An inhibitor layer of acetic acid (bound by AcOH → C2H3O2* + ½ H2) on pristine Ru(0001) (supercell area of 1.57 nm²) was studied in r2SCAN+rVV10 (remark: this method missed its lab check on layers' densities and losses), where its ΔE_rxn per added molecule, 0 → 0.6 nm⁻² equals -1.55 eV, its ΔE_rxn per added molecule, 0.6 → 1.3 nm⁻² equals -1.66 eV, its ΔE_rxn per added molecule, 1.3 → 2.5 nm⁻² equals -1.73 eV, its ΔE_rxn per added molecule, 2.5 → 3.2 nm⁻² equals -1.67 eV, its ΔE_rxn per added molecule, 3.2 → 4.4 nm⁻² equals -1.78 eV and its ΔE_rxn per added molecule, 4.4 → 5.1 nm⁻² equals -1.75 eV.

An inhibitor layer of butylamine (bound by BuNH2 → C4H10N* + ½ H2) on pristine Mo(110) (supercell area of 1.54 nm²) was studied in rev-vdW-DF2//r2SCAN+rVV10 (remark: r2SCAN+rVV10 missed its lab check on layers' densities and losses), where its ΔE_rxn per added molecule, 0 → 0.7 nm⁻² equals -1.66 eV, its ΔE_rxn per added molecule, 0.7 → 1.3 nm⁻² equals -1.58 eV, its ΔE_rxn per added molecule, 1.3 → 2 nm⁻² equals -1.55 eV, its ΔE_rxn per added molecule, 2 → 2.6 nm⁻² equals -1.57 eV, its ΔE_rxn per added molecule, 2.6 → 3.3 nm⁻² equals -1.50 eV and its ΔE_rxn per added molecule, 3.3 → 3.9 nm⁻² equals -1.70 eV.

Within optB88-vdW//r2SCAN+rVV10, an inhibitor layer of ethanol (bound by EtOH + OH* → C2H5O* + H2O) on amorphous Ta2O5 with 4.7 OH/nm² (supercell area of 1.27 nm²) (remark: r2SCAN+rVV10 missed its lab check on layers' densities and losses; one patch of a glass that a learned potential made; the slab has a lower form) is found to have a ΔE_rxn per added molecule, 0 → 0.8 nm⁻² of -0.37 eV, a ΔE_rxn per added molecule, 0.8 → 1.6 nm⁻² of -0.43 eV, a ΔE_rxn per added molecule, 1.6 → 2.4 nm⁻² of -0.43 eV, a ΔE_rxn per added molecule, 2.4 → 3.1 nm⁻² of -0.34 eV, a ΔE_rxn per added molecule, 3.1 → 3.9 nm⁻² of -0.40 eV and a ΔE_rxn per added molecule, 3.9 → 4.7 nm⁻² of 0.09 eV.

Within r2SCAN+rVV10 on rev-vdW-DF2 geometries, an ordered monolayer of the carboxylic acid C19H38O2 (R-COOH → RCOO* + H*, R = octadecyl, H* on a surface anion) on clean anatase TiO2(101) surface (remark: not checked against measurements; a small difference, which magnifies errors) is found to have a reaction energy ΔEr per molecule inserted into the monolayer (from 2.58 to 3.45 molecules/nm², negative if downhill) of -2.9 eV and a reaction energy ΔEr per molecule inserted into the monolayer (from 3.45 to 5.17 molecules/nm², negative if downhill) of -2.6 eV.

Within r2SCAN+rVV10 on rev-vdW-DF2 geometries, an ordered monolayer of the alkene C12H7F17 (Si-H* + R-CH=CH2 → Si-CH2CH2R*, R = 1H,1H,2H,2H-perfluorodecyl) on Si(100)-(2×1), with one H on each dimer atom (remark: not checked against measurements; a small difference, which magnifies errors) is found to have a reaction energy ΔEr per molecule inserted into the monolayer (from 2.26 to 3.38 molecules/nm², negative if downhill) of -2.5 eV.

Within r2SCAN+rVV10, an inhibitor layer of 1-hexyne (bound by BuCCH → C6H9* + ½ H2) on pristine W(110) (supercell area of 1.48 nm²) (remark: this method missed its lab check on layers' densities and losses; the full layer's count is a toss-up) is found to have a ΔE_rxn per added molecule, 4.7 → 5.4 nm⁻² of -2.77 eV and a ΔE_rxn per added molecule, 5.4 → 6.1 nm⁻² of -2.23 eV.

An ordered monolayer of the thiol C2H6S (R-SH → RS* + ½ H2, R = ethyl) on clean gold (111) surface was studied in optB88-vdW on rev-vdW-DF2 geometries (remark: not checked against measurements; without the metal adatoms that real thiolates bind; without the herringbone reconstruction; a small difference, which magnifies errors), where its reaction energy ΔEr per molecule inserted into the monolayer (from 3.92 to 4.58 molecules/nm², negative if downhill) equals -0.9 eV and its reaction energy ΔEr per molecule inserted into the monolayer (from 4.58 to 5.49 molecules/nm², negative if downhill) equals 0.2 eV.

An inhibitor layer of acetone (bound by acetone → C3H5O* + ½ H2) on bare Cu(111) (1.48 nm² cell) was studied in rev-vdW-DF2//r2SCAN+rVV10 (remark: r2SCAN+rVV10 missed its lab check on layers' densities and losses; the full layer is unfavourable at 200 °C and 100 Pa), where its ΔE_rxn per added molecule, 4 → 4.7 nm⁻² equals 0.15 eV and its ΔE_rxn per added molecule, 4.7 → 5.4 nm⁻² equals 0.94 eV.